DFT results

Compound & Symmetry & Case & Functional & Remark & Result \\
\hline
(101̄0) Ag2 Ca1 In1 surface & P6₃/mmc, hexagonal & 8.2 Å film & hybrid DFT (HSE06) & - & work function Φ 3.36 eV \\
(100) As1 C1 Sc3 surface & Cmcm, orthorhombic & 5.3 Å film & DFT (r2SCAN) & - & γ_surf 1.78 J m⁻² \\
Cr1 Li2 Na1 O4 & I4̄2m, tetragonal & Mg(Na), 1 in 4 & M06-SX & doubtful & calculated widest band gap in the vicinity of the Fermi level 1.426 eV \\
VNiSi & Pnma & (100) surface, 8.9 Å film & DFT (r2SCAN) & doubtful: it includes the strain energy of another functional's geometry & γ_surf 2.97 J m⁻² \\
(010) Al3 Au2 Hf2 Rh1 Zr1 surface & Amm2, orthorhombic & 17.4 Å film & r2SCAN+SOC & - & work function Φ 3.70 eV \\
Mg4Co & C2/c & (001) surface, 11.7 Å film & DFT (LDA) & - & N(E) within ~0.2 eV of EF 0.608 states/eV per atom; spin polarization near EF -21.48 %; maximum atom-resolved spin moment 0.821 μB \\
In2GaP2As & Cm & neutral P-on-As antisite, 36-atom cell, from the pure elements & hybrid DFT (HSE06) & doubtful: it includes the strain energy of another functional's geometry & defect formation energy 0.03 eV \\
(112̄0) Hf3 Rh1 S6 surface & R3̄, rhombohedral & 12.1 Å film & HSE03 & - & N(E) within ~0.2 eV of EF 0.234 states/eV per atom \\
(001) Cu1 Ga1 O1 S1 surface & P2₁/c, monoclinic & 14.7 Å film & HSEsol & - & calculated VBM–CBM gap 1.79 eV \\
(100) Ni1 Rh1 Ta1 Zn1 surface & I4̄m2, tetragonal & 3.9 Å film & DFT (r2SCAN) & - & N(E) within ~0.2 eV of EF 0.551 states/eV per atom \\
NbVNi & Amm2 & - & DFT (PBEsol) & - & N(E) within ~0.4 eV of EF 1.129 states/eV per atom \\
Bi1 La1 Se4 Tl2 & P2/m, monoclinic & - & DFT (PBEsol) & - & unit-cell edge length a 7.429 angstrom; b-axis lattice constant 4.294 angstrom; c 7.898 angstrom \\
(010) Cr2 V1 surface & Cmcm, orthorhombic & 12.2 Å film & DFT (PBEsol) & - & γ_surf 3.33 J m⁻² \\
KCaCl3 & Cmcm & Bi substituting for Ca, 1 in 6 & GW (G₀W₀@r2SCAN) & doubtful & calculated widest band gap in the vicinity of the Fermi level 3.040 eV \\
Br4 Nb1 O1 Tl1 & C2, monoclinic & two-dimensional crystal, 2 layers & HSEsol & - & electron affinity 5.31 eV \\
(112̄0) Al1 Ba1 Ir1 O6 surface & P312, trigonal & 5.1 Å film & hybrid DFT (HSE06) & - & electron affinity 4.78 eV \\
As6 Ga7 In1 P2 & P1, triclinic & V(Ga)⁰ (site 5 of 7), 32-atom cell, from the pure elements & PET-MAD-S 1.6 (machine-learned potential) & - & defect formation energy 4.08 eV \\
Ag1 Ge4 Ni3 Y2 & C222, orthorhombic & Si(Ge) (site 2 of 3), 1 in 12 & DFT (PBEsol) & - & N(E) within ~0.4 eV of EF 0.472 states/eV per atom \\
(100) La1 Mg2 Pd2 surface & I4/mmm, tetragonal & 8.2 Å film & DFT (r2SCAN) & - & γ_surf 1.03 J m⁻² \\
YMnAu4 & P4/mmm & (110) surface, 10.0 Å film & DFT (r2SCAN) & - & average nearest-neighbor distance 2.834 angstrom; vertical distance between the film's topmost and bottommost nuclei 8.003 angstrom; minimum nearest-neighbour distance 2.751 angstrom \\
(110) Ca1 Sr2 surface & I4/mmm, tetragonal & 8.7 Å film & AM05 & doubtful: it includes the strain energy of another functional's geometry & γ_surf 0.55 J m⁻² \\
Al3 Au2 Y1 & P6/mmm, hexagonal & V(Al)⁰, 54-atom cell, from the pure elements & DFT (r2SCAN) & doubtful & defect formation energy 0.84 eV \\
B1 Ir6 Zr2 & P4/mmm, tetragonal & W(Zr), 1 in 8 & PET-MAD-S 1.6 (machine-learned potential) & - & substitutional energy 2.90 eV \\
portlandite (CaH₂O₂) & - & - & RS-DDH & - & calculated widest band gap in the vicinity of the Fermi level 8.052 eV; calculated occupied-unoccupied gap 8.052 eV \\